Computed values

Compound, Case, Method, Remark, Result
initially bare a-InGaZnO4 after replacement of 6.0 O/nm² with Cl (2 Cl per O replaced), "reaction O(surface) + 2 HCl(g) → 2 Cl(surface) + H2O(g), 1.16 nm² surface cell", r²SCAN+rVV10, "not checked against measurements; a rebuilt layer, which a real surface needn't reach; one patch of a glass that a learned potential made", mean reaction energy (from zero up to this coverage) -2.04 eV; mean reaction energy (from 3.4 per nm² up to this coverage) -1.33 eV
"bare Ir(111) following bromine adsorption, 1.3 × 10¹⁴ cm⁻² Br added", "reaction Br(g) → Br(surface), 0.76 nm² surface cell", r²SCAN+rVV10, this method missed its lab check, mean reaction energy (from zero up to this coverage) -3.27 eV
"bare Al(111) following fluorine adsorption, 1.2 × 10¹⁴ cm⁻² F added", "reaction HF(g) → F(surface) + 1/2 H2(g), 0.83 nm² surface cell", r²SCAN+rVV10, this method missed its lab check, mean reaction energy (from zero up to this coverage) -1.39 eV
initially clean amorphous HfO2 after adsorption of 0.8 HF/nm², "reaction HF(g) → HF(surface, split or whole), 1.20 nm² surface cell", HSE06//r²SCAN+rVV10, not checked against measurements; one patch of a glass that a learned potential made, mean reaction energy (from zero up to this coverage) -2.62 eV
"HCl/wz-ZnO(10-10) adsorption system (0.7 molecules nm⁻², initially bare surface)", "reaction HCl(g) → HCl(surface, split or whole), 1.34 nm² surface cell", r²SCAN+rVV10, not checked against measurements, mean reaction energy (from zero up to this coverage) -2.21 eV
"initially bare InP(110), after adsorbing 1.4 Cl per nm²", "reaction 1/2 Cl2(g) → Cl(surface), 1.47 nm² cell", RPBE//r²SCAN+rVV10, r2SCAN+rVV10 missed its lab check on metals, mean reaction energy (from zero up to this coverage) -1.31 eV
"bare Mo(110) following sulfur adsorption, 1.2 × 10¹⁴ cm⁻² S added", "reaction H2S(g) → S(surface) + H2(g), 0.84 nm² surface cell", r²SCAN+rVV10, this method missed its lab check, mean reaction energy (from zero up to this coverage) -3.16 eV
"bare Pt(111) following iodine adsorption, 11.2 × 10¹⁴ cm⁻² I added", "reaction I(g) → I(surface), 0.80 nm² surface cell", RPBE//r²SCAN+rVV10, "r2SCAN+rVV10 missed its lab check; a rebuilt layer, which a real surface needn't reach; r2SCAN+rVV10's magnetism here may be an artefact", mean reaction energy (from zero up to this coverage) -1.40 eV
"rearranged form of amorphous Si3N4 with NH2 and NH, after adsorbing 0.9 HCl per nm²", "reaction HCl(g) → HCl(surface, split or whole), 1.16 nm² cell", r²SCAN+rVV10, "not checked against measurements; a rebuilt layer, which a real surface needn't reach; its edge-sharing tetrahedra may be unusually reactive; one patch of a glass that a learned potential made", mean reaction energy (from zero up to this coverage) -2.26 eV
"clean (2×2) adatom-reconstructed Si(111) surface, with rest atoms, after uptake of 3.9 H atoms/nm²", "reaction H(g) → H(surface), 1.53 nm² surface cell", RPBE//r²SCAN+rVV10, r2SCAN+rVV10 missed its lab check on metals, mean reaction energy (from zero up to this coverage) -3.02 eV
"initially bare Ni(100), after adsorbing 8.3 S per nm²", "reaction 1/2 S2(g) → S(surface), 0.96 nm² cell", r²SCAN+rVV10, this method missed its lab check, mean reaction energy (from zero up to this coverage) -3.30 eV; mean reaction energy (from 4.2 per nm² up to this coverage) -2.83 eV
"initially bare NiAl(110), after adsorbing 13.0 Br per nm²", "reaction HBr(g) → Br(surface) + 1/2 H2(g), 0.92 nm² cell", RPBE//r²SCAN+rVV10, "r2SCAN+rVV10 missed its lab check; a rebuilt layer, which a real surface needn't reach", mean reaction energy (from zero up to this coverage) -0.61 eV